DFT results

According to PBE+D3(BJ), wurtzite indium antimonide (remark: doubtful) has a modulus of rigidity (Hill average) of 18.38 GPa, an isotropic Young's modulus in the Voigt–Reuss–Hill (VRH) scheme of 48.02 GPa, a second-order elastic constant C11 of 67.56 GPa, a second-order elastic constant C12 of 32.88 GPa, a second-order elastic constant C13 of 22.10 GPa and a second-order elastic constant C33 of 83.27 GPa. As measured, InSb (F-43m) has a shear modulus of 23 GPa (isotropic average). As measured, InSb (zincblende, F-43m) has a Young's modulus of 61.9 GPa (isotropic polycrystal average).

According to PET-OMat-S (machine-learned potential), SnGe3Si2N8 (Pm) has a modulus of rigidity (Hill average) of 72.74 GPa, an isotropic Young's modulus in the Voigt–Reuss–Hill (VRH) scheme of 185.9 GPa, a νH of 0.278, a Vickers hardness (empirical model) of 10.98 GPa, an isotropic aggregate VP of 7.042 km s⁻¹ and a shear sound speed (polycrystalline) of 3.906 km s⁻¹.

According to PET-MAD-S 1.6 (machine-learned potential), Mo3Ti3C2N4 (P-3m1) has a modulus of rigidity (Hill average) of 172.6 GPa, an isotropic Young's modulus in the Voigt–Reuss–Hill (VRH) scheme of 429.5 GPa, a second-order elastic constant C11 of 468.5 GPa, a second-order elastic constant C12 of 136.1 GPa, a second-order elastic constant C13 of 188.3 GPa and a second-order elastic constant C33 of 582.7 GPa.

At the PET-OMAD-S (machine-learned potential) level, RuCu (R-3m) shows a modulus of rigidity (Hill average) of 81.16 GPa, an isotropic Young's modulus in the Voigt–Reuss–Hill (VRH) scheme of 217.3 GPa, a total energy with respect to the Cmmm structure of -92.96 meV atom⁻¹, a νH of 0.339, an isotropic aggregate VP of 5.543 km s⁻¹ and a shear sound speed (polycrystalline) of 2.737 km s⁻¹.

At the MACE-MPA-0 (machine-learned potential) level, wurtzite cadmium telluride (P6_3mc) shows a modulus of rigidity (Hill average) of 11.72 GPa, an isotropic Young's modulus in the Voigt–Reuss–Hill (VRH) scheme of 31.44 GPa, a second-order elastic constant C11 of 49.78 GPa, a second-order elastic constant C12 of 28.60 GPa, a second-order elastic constant C13 of 20.28 GPa and a second-order elastic constant C33 of 60.01 GPa. Measurements on CdTe (F-43m) find a shear modulus of 14.2 GPa and a Young's modulus of 37.3 GPa.

According to PBEsol, Tl2Te5 (I4/m) has a modulus of rigidity (Hill average) of 8.39 GPa, an isotropic Young's modulus in the Voigt–Reuss–Hill (VRH) scheme of 21.99 GPa, a second-order elastic constant C11 of 38.60 GPa, a second-order elastic constant C12 of 6.03 GPa, a second-order elastic constant C13 of 10.27 GPa and a second-order elastic constant C33 of 44.41 GPa.

According to Stillinger-Weber (force field), ordered Cd0.5Hg0.5S (Pmn2_1) (constrained to the CdHgSe2 lattice) has a modulus of rigidity (Hill average) of 29.20 GPa, an isotropic Young's modulus in the Voigt–Reuss–Hill (VRH) scheme of 72.18 GPa, a νH of 0.236, an isotropic aggregate VP of 3.882 km s⁻¹, a shear sound speed (polycrystalline) of 2.282 km s⁻¹ and a ΘD (elastic) of 248.2 K.

At the MACE-MPA-0 (machine-learned potential) level, Pt2PdFe (Pmmm) shows a modulus of rigidity (Hill average) of 92.42 GPa, an isotropic Young's modulus in the Voigt–Reuss–Hill (VRH) scheme of 243.1 GPa, a νH of 0.315, an isotropic aggregate VP of 4.718 km s⁻¹, a shear sound speed (polycrystalline) of 2.450 km s⁻¹ and a ΘD (elastic) of 331.8 K.